Calculated properties

| formula | space group | system | method | remark | result |
|---|---|---|---|---|---|
| TiReSeTe3 | P3m1 | with the lattice vectors of TiZrSeTe3 | HSE06 | - | DOS near EF (about ±0.2 eV) 0.288 states/eV per atom |
| Si7C | Amm2 | -3% biaxial strain in the (010) plane | MS0 | - | DOS near EF (about ±0.2 eV) 0.088 states/eV per atom |
| HfZnCuAl | F-43m | - | PBEsol | doubtful | DOS near EF (about ±0.2 eV) 0.294 states/eV per atom; average Fermi velocity 5.175 10⁵ m/s |
| CaMg6Sc | P-6m2 | - | LDA | - | DOS near EF (about ±0.2 eV) 0.747 states/eV per atom |
| CsSn4Bi3 | P4/mmm | - | AM05 | - | DOS near EF (about ±0.2 eV) 0.434 states/eV per atom; C11 57.72 GPa; C12 16.65 GPa; C13 27.95 GPa; C33 26.60 GPa; C44 0.70 GPa |
| anti-ThCr2Si2-type La2BiO2 | - | +1.6% biaxial (001) strain at constant perpendicular cell length | v2-sregTM | - | DOS near EF (about ±0.2 eV) 0.167 states/eV per atom |
| Pt5Ga | Cmmm | - | LDA | - | DOS near EF (about ±0.2 eV) 0.876 states/eV per atom |
| PdAu2In | Fm-3m | - | LAK | - | DOS near EF (about ±0.2 eV) 0.343 states/eV per atom; average Fermi velocity 11.37 10⁵ m/s; energy difference ΔE with respect to the P4/mmm phase 39.53 meV per atom |
| Ti3MoRu2 | P4/mmm | with the lattice vectors of Zr3MoRu2 | PBEsol | - | DOS near EF (about ±0.2 eV) 0.802 states/eV per atom |
| SrLaAg2Ga2 | P-3m1 | - | MS-PBEl | - | DOS near EF (about ±0.2 eV) 0.868 states/eV per atom |
| ZrTaFe2 | P4/mmm | - | r²SCAN | - | DOS near EF (about ±0.2 eV) 0.709 states/eV per atom; average Fermi velocity 3.891 10⁵ m/s; largest single-site spin moment (m_max) 1.491 Bohr magnetons |
| TiFeCoSi | F-43m | +1.5% (001) biaxial strain | LAK | - | DOS near EF (about ±0.2 eV) 0.402 states/eV per atom; average Fermi velocity 2.784 10⁵ m/s; degree of spin polarisation around EF 96.64 %; largest single-site spin moment (m_max) 0.869 Bohr magnetons; E(ε) − E(0) 4.169 meV per atom; mean in-plane stress σ∥ (positive = tensile) 3.761 GPa |